Computed values

| Formula | Space group | System | Theory | Remark | Result |
|---|---|---|---|---|---|
| As-substituted 3C-SiC (F-43m) at a doping level of 3.0×10²¹ atoms/cm³ (6.25% of Si lattice positions) | - | neutral dopants in a periodic supercell, undoped r2SCAN lattice parameters, without SOC | TASK on r2SCAN geometries | not checked against measurements | band velocity relative to the undoped band's (corrected for the array's band folding, at the Fermi surface) 0.97; spectral weight kept by the unfolded band (at the Fermi surface) 99 %; share of the band on As (at the Fermi surface) 8.5 %; share of the band on the replaced atom before doping (at the Fermi surface) 4.7 % |
| IrAl | Pm-3m | (111) surface, outer planes as cut: Ir/Al/Ir/Al at depths of 0.0/0.9/1.7/2.6 Å | RPBE//rev-vdW-DF2 | not checked against measurements | work function 4.69 eV |
| amorphous SiO2 with 4.1 OH per nm² | - | reaction O-H* + HfCpCl3 → O-Hf(C5H5)Cl2* + HCl (HfCpCl3 = trichloro(cyclopentadienyl)hafnium), 1.45 nm² cell | ωB97M-V//r2SCAN+rVV10 | not checked against measurements; one patch of a glass that a learned potential made; the slab has a lower form | reaction energy (from the separated reactants to the adsorbed products) -0.82 eV; reaction energy (from the separated reactants to the separated products) -0.48 eV; desorption energy of the gaseous product 0.34 eV |
| amorphous HfO$_2$ with 6.7 OH/nm² | - | reaction WCl5 → WCl4* + Cl*, surface cell area 1.19 nm², p = 10 Pa | transition-state theory on HSE06-D3(BJ)//r2SCAN+rVV10 | r2SCAN+rVV10 missed its lab check on sticking probabilities; a higher saddle may lie on the way; includes a rearrangement of the surface; one patch of a glass that a learned potential made; other bonds change too | Arrhenius activation energy of the reaction from the adsorbed state (250 °C) 0.25 eV; log10 of the rate constant of the reaction from the adsorbed state in s⁻¹ (250 °C) 9.5; log10 of the forward rate per site in s⁻¹, ignoring the reverse reaction (250 °C) 4.1 |
| ordered Ge$_{0.25}$Si$_{0.75}$ | #115 | Co incorporated on the Si sublattice, ordered alloy, Wyckoff 1c, site coordination 4 Si, d$_{avg}$ = 2.36 Å, all Δμ = 0 vs. the pure elements | rev-vdW-DF2 with HSE06 band edges | not checked against measurements | formation energy with Fermi level in mid gap 1.48 eV; most stable charge with Fermi level in mid gap 0.00 e |
| TaSi2 | P6222 | dissolved W, rich limits set by the pure elements or spontaneous vacancies, ignoring other compounds | r²SCAN | this method missed its lab check; this route is in doubt | equilibrium activation energy of diffusion by Ta vacancies, from its most stable site (Ta-rich) 9.24 eV; equilibrium activation energy of diffusion by Ta vacancies, from its most stable site (Si-rich) 7.87 eV |
| wurtzite GaN | P63mc | Pt on Ga's site, net spin 2 μB at charge +1 and 3 μB at charge 0 | HSE | such values missed their lab check | emission width at 0 K (electron capture at charge +1) 0.40 eV; emission width at 0 K (hole capture at charge 0) 0.37 eV |
| InAl7N8 | Cm | Cr on In's site, an ordered alloy | DD-RSH-CAM | - | distance from the Cr atom to its nearest neighbour, N (charge +1) 1.85 Å; displacement of the Cr atom from the lattice site (charge +1) 0.03 Å; distance from the Cr atom to its nearest neighbour, N (charge 0) 1.94 Å; displacement of the Cr atom from the lattice site (charge 0) 0.05 Å; distance from the Cr atom to its nearest neighbour, N (charge -1) 2.04 Å; displacement of the Cr atom from the lattice site (charge -1) 0.04 Å |
| gas-phase reaction SiPh(OMe)3 + NH3 → SiPh(NH2)(OMe)2 + MeOH | - | - | ωB97M-V//PBE0-D3(BJ) | not checked against measurements | reaction enthalpy at 298 K 46.2 kJ/mol; Gibbs energy of reaction at 298 K and 1 bar 38 kJ/mol; Gibbs energy of reaction at 500 K and 1 bar 31 kJ/mol; Gibbs energy of reaction at 700 K and 1 bar 24 kJ/mol |
| Si impurity at the (20-21) symmetric tilt boundary with [1-210] tilt axis in hexagonal close-packed Ru | - | area per solute atom of 0.72 nm² | r²SCAN | not checked against measurements; the host has moments that may be an artifact | free-surface segregation energy from a substitutional site in bulk Ru (negative if bound) (solute at its most stable site on either fracture surface) -1.58 eV |
| dissociation of gaseous CH$_3$CF$_3$⁺ into CH$_3$CF$_2$ and F⁺ | - | parent molecule: 1,1,1-trifluoroethane | ωB97M-V//ωB97X-D3(BJ) | not checked against measurements | dissociation energy at 0 K 10.65 eV |
| pristine TiN(100) | - | reaction HCOOH → CHO2* + H* (by C-H scission, on the surface's metal atoms), 1.16 nm² surface unit cell | r2SCAN+rVV10 | - | C-H distance at the transition state (a bond that the reaction breaks) 1.80 Å; lower bound on the transition state's imaginary frequency 189 cm-1 |